r2SCAN meta-GGA predicts that Cu₂IrMg₃Y₃ (space group P6̄2m) has an absorptive part of the interband relative permittivity at 3 eV of 11 and an absorptive part of the interband relative permittivity at 5 eV of 4.6.
r2SCAN meta-GGA predicts that Ge₂La₃NiSn₃ (space group P6̄2m) has a Sn 5s orbital occupancy per atom of 1.4, a tin 5s band centre (filled states only, Fermi level at zero) of -7.45 eV, a Sn 5p orbital occupancy per atom of 2.6, a tin 5p band centre (filled states only, Fermi level at zero) of -3.04 eV, a Ge 4s orbital occupancy per atom of 1.4 and a germanium 4s band centre (filled states only, Fermi level at zero) of -8.30 eV.
r2SCAN meta-GGA predicts that Ag₆Au₅Zn (space group C2/m) has a reflectance at 450 nm of 47 %, a reflectance at 550 nm of 90 %, a reflectance at 633 nm of 93 % and a reflectance at 650 nm of 93 %.
r²SCAN+rVV10 predicts that At₂HPr (space group R3m) has a V/N of 31 Å^3/atom.
r2SCAN meta-GGA gives LaOP (space group Cmcm) an EFG tensor eigenvalue V_zz for La of 6.88 ×10²¹ V/m², a (V_xx − V_yy)/V_zz at the La site of 0.33, an absolute value of the nuclear quadrupole coupling constant of lanthanum of 34.3 MHz, a highest-frequency La NQR line of 7.26 MHz, an EFG tensor eigenvalue V_zz for P of 9.71 ×10²¹ V/m² and a (V_xx − V_yy)/V_zz at the P site of 0.23.
r2SCAN meta-GGA gives Ag₉BS₆ (space group P1) a second-order elastic constant C44 of 14.1 GPa, a second-order elastic constant C55 of 10.2 GPa, a second-order elastic constant C66 of 17.7 GPa, a second-order elastic constant C14 of 1.3 GPa, a second-order elastic constant C15 of -0.6 GPa and a second-order elastic constant C16 of 3.6 GPa.
r²SCAN+rVV10 gives C₄H₁₂AgCsN₂O₈S₄ (space group C2/c) an EFG tensor eigenvalue V_zz for Cs of 7.33 ×10²¹ V/m², a (V_xx − V_yy)/V_zz at the Cs site of 0.37, an absolute value of the nuclear quadrupole coupling constant of cesium of 0.608 MHz, a highest-frequency Cs NQR line of 0.129 MHz, an EFG tensor eigenvalue V_zz for Ag of -22.0 ×10²¹ V/m² and a (V_xx − V_yy)/V_zz at the Ag site of 0.23.
r²SCAN+rVV10 predicts that BaCl₈Na₂Np (space group P2/m) has an effective valence band density of states (300 K) of 1.8e+20 cm^-3, an energy separation to the next valence band of the same spin of 0.32 eV and a separation of the valence-band edges of the two spin channels of 0.00 eV.
r²SCAN+rVV10 gives Rb4K2BiSb (space group P-6m2) a ΔE(VB1–VB2) of 0.00 eV.
r2SCAN meta-GGA gives Rh2PdB2 (space group Cc) a Fermi-level DOS projected onto Rh 4d orbitals (per eV per Rh atom) of 0.44, a Fermi-level DOS projected onto Pd 4d orbitals (per eV per Pd atom) of 0.17 and a Fermi-level DOS projected onto B 2p orbitals (per eV per B atom) of 0.14.
r²SCAN+rVV10 predicts that Ba3YTe4 (space group Cmmm) has a density of states at the Fermi level of 0.31 per eV per atom.
r²SCAN shifted to the HSE06 gap gives Ca₂O₆Os (space group P4₂/mnm) a calculated optical absorption onset relative to E_g of 0.31 eV, a direct absorption edge (α = 10 μm⁻¹) of 2.53 eV, an α at 589 nm (direct transitions only) of 0.0092 per μm and an ideal solar cell efficiency for a 0.5 μm thick absorber with direct absorption only of 13.9 %.